We ran PBE on ordered Ta0.5Nb0.5WC2 (P2/m, No. 10) (+0.5% biaxial strain in the (100) plane) and found that its average DOS within approximately ±0.2 eV of the Fermi level is 0.418 states/eV per atom, its strain-induced change in total energy is 0.914 meV/atom and its average in-plane stress (tensile positive) is 2.801 GPa.

When a freestanding sheet of TiOCl is calculated with PBEsol, the average DOS within approximately ±0.2 eV of the Fermi level is 0.485 states/eV per atom.

When LaYAl2O6 (I-42m, No. 121) is calculated with PBEsol, the formation energy is -3.43 eV/atom.

Measurements on unstrained MgCl2 (R-3m) find a band gap of 9.2 eV. When β-MgCl2 (+1.5% biaxial strain in the (0001) plane) is calculated with r2SCAN+D3(BJ), the computed VBM–CBM gap is 6.19 eV.

We ran GW (G₀W₀@PBE) on ordered Ge0.1Si0.9 (I-4, No. 82) (-2.4% biaxial strain in the (001) plane) and found that its computed smallest direct gap is 1.328 eV.

When ZrGa2-type TiAl2 (+1% uniaxial strain along [010]) is calculated with PBEsol, the average DOS within approximately ±0.2 eV of the Fermi level is 0.452 states/eV per atom.

When ordered Na0.5Li0.5TaO2 (P-3m1, No. 164) (+1.6% biaxial strain in the (0001) plane) is calculated with HSE06@PBE, the computed VBM–CBM gap is 1.98 eV.

We ran r2SCAN on Sb2B3N5 (R3m, No. 160) and found that its volume per atom is 9.6 Å³ per atom.

When TiNbCP (R3m) is calculated with PBE, the computed VBM–CBM gap is 0.00 eV.

We ran PBEsol on BaPbTi2O6 (Pmm2, No. 25) (on the lattice of BaPbZr2O6) and found that its hole eff. mass (directional harmonic avg.) is 1.241 m₀.

When a sheet of Ga6TeSe2S3 (+1.6% uniaxial strain along a shortest lattice vector) is calculated with LDA (remark: doubtful), the EA is 4.61 eV.

When Li3AuO (Pm-3m, No. 221) is calculated with SevenNet-0 (machine-learned potential), the K_0 is 57 GPa.

When Ag2CoNiF7 (C2/m, No. 12) is calculated with r2SCAN, the maximum spin magnetic moment on a single atom is 3.070 μ_B.

When a freestanding sheet of NbWTe4 (+1% uniaxial strain along a shortest lattice vector) is calculated with LDA, the lateral strain ε_lat (in-plane) is -0.261 %.

We ran r2SCAN+rVV10 on Mg2YCP (P4mm, No. 99) (remark: doubtful: it includes the strain energy of another functional's geometry) and found that its formation energy is -0.62 eV/atom.

We ran LDA on a sheet of SnGeS2 (on the lattice of SnGeSe2) (remark: doubtful) and found that its EA is 3.51 eV.